First-principles data

Calculations on substitutional F on the O site (FO) in tetragonal LiInO [#123] (substituted fraction x = 1/8) with vdW-DF-cx yield a substitution energy of -1.98 eV.

Calculations on substitutional B on the C site (BC) (site 1 of 2) in hexagonal TaC [#186] (substituted fraction x = 1/16) with r²SCAN (remark: doubtful) yield a substitution energy of 1.11 eV.

With r²SCAN, we obtain for Pb substituting for Al in TiCo4Al [F-43m] (1 in 4) (remark: doubtful: it includes the strain energy of another functional's geometry) a substitution energy of -0.29 eV.

With PET-OMat-S+D3(BJ) (machine-learned potential), we obtain for substitutional As on the Se site (AsSe) (site 3 of 6) in trigonal Sn₃HfS₂Se₆ [#156] (substituted fraction x = 1/18) a substitution energy of 2.22 eV.

With PET-OMat-S (machine-learned potential), we obtain for substitutional Ga on the Zn site (GaZn) (site 1 of 2) in trigonal ZnMgO₂ [#156] (substituted fraction x = 1/8) a substitution energy of 0.17 eV.

Calculations on substitutional B on the C site (BC) (site 2 of 3) in monoclinic Zr₈C₃N₅ [#8] (substituted fraction x = 1/9) with PBEsol yield a substitution energy of 0.93 eV.

Calculations on substitutional S on the C site (SC) (next to 6 Hf) in rhombohedral NbHf₃C₄ [#166] (substituted fraction x = 1/16) with r²SCAN yield a substitution energy of -0.28 eV.

With SevenNet-l3i5+D3(BJ) (machine-learned potential), we obtain for substitutional Br on the S site (BrS) (site 2 of 2) in orthorhombic AlPS₄ [#16] (substituted fraction x = 1/16) a substitution energy of 0.16 eV.

Calculations on substitutional Br on the S site (BrS) (site 2 of 3) in trigonal Zn₂Cd₂S₃Se [#156] (substituted fraction x = 1/12) with AM05 (remark: doubtful: it includes the strain energy of another functional's geometry) yield a substitution energy of 1.11 eV.

With LDA, we obtain for substitutional Zn on the Ga site (ZnGa) (next to 1 Ga and 3 Se) in hexagonal Ga₂SeS [#187] (substituted fraction x = 1/16) (remark: doubtful: it includes the strain energy of another functional's geometry) a substitution energy of 0.90 eV.

Calculations on substitutional O on the C site (OC) (next to 6 Ta) in hexagonal NbTaC₂ [#187] (substituted fraction x = 1/16) with PBE yield a substitution energy of -2.42 eV.

With PET-OMat-S (machine-learned potential), we obtain for substitutional Mn on the Ti site (MnTi) in rhombohedral SiTiN₂ [#166] (substituted fraction x = 1/7) a substitution energy of 2.09 eV.

Calculations on substitutional Ag on the Zn site (AgZn) in rhombohedral ZnMg₄O₅ [#166] (substituted fraction x = 1/4) with r²SCAN yield a substitution energy of 4.08 eV.

Calculations on substitutional In on the Ge site (InGe) in monoclinic LiGeTaO₅ [#15] (substituted fraction x = 1/4) with PBEsol yield a substitution energy of 3.29 eV.

Calculations on In substituting for Tl in Pt5TlSi [P4/mmm] (under +2.25% of biaxial strain in the (001) plane (on the ordered crystal's own axes), 1 in 4) with PBEsol yield a substitution energy of -1.38 eV.

Calculations on Ta substituting for Mo (site 1 of 3) in WMo3S4Se4 [P3m1] (1 in 9) with PET-OMat-S+D3(BJ) (machine-learned potential) yield a substitution energy of -0.21 eV.

With r²SCAN, we obtain for substitutional C (CSi) (site 2 of 2) in Si-XII (substituted fraction x = 1/32) (remark: doubtful) a substitution energy of 1.68 eV.

With MACE-MPA-0+D3(BJ) (machine-learned potential), we obtain for substitutional Nb on the Si site (NbSi) in trigonal Al₂ZnSiO₆ [#164] (substituted fraction x = 1/4) a substitution energy of 0.12 eV.

With PET-OMAD-S (machine-learned potential), we obtain for substitutional Ga on the Si site (GaSi) (next to 1 Ge and 3 Si) in trigonal GeSi₃ [#156] (substituted fraction x = 1/27) a substitution energy of 0.24 eV.

Calculations on Ga substituting for Si in thortveitite (Sc2Si2O7) [C2/m] (1 in 6) with PBE yield a substitution energy of 5.55 eV.

Calculations on substitutional Ga on the In site (GaIn) (10-fold site) in tetragonal InTe [#140] (substituted fraction x = 1/16) with optB88-vdW (remark: doubtful: it includes the strain energy of another functional's geometry) yield a substitution energy of 0.28 eV.

Calculations on substitutional Ga on the Pb site (GaPb) in tetragonal PbSnS₂ [#123] (substituted fraction x = 1/8) with r²SCAN (remark: doubtful) yield a substitution energy of 0.99 eV.

With PBE, we obtain for In substituting for Cd in hcp Cd [P63/mmc] (1 in 36) a substitution energy of 0.20 eV.

With LDA, we obtain for substitutional B on the Si site (BSi) in rhombohedral Ge₇Si [#146] (substituted fraction x = 1/4) a substitution energy of 0.65 eV.